Task: estimate the DFT-r2SCAN result for interstitial O in a-InGaZnO4 at a reduced density of 5.53 g/cm³ (Fermi energy at E_C, chemical potential set by ½O2) (remark: a learned potential made the glass; not checked against measurements, and a related check on crystals missed).
Answer: standard deviation of the defect formation energy across sites (q = 0) 0.25 eV and standard deviation of the defect formation energy across sites (q = -2) 0.37 eV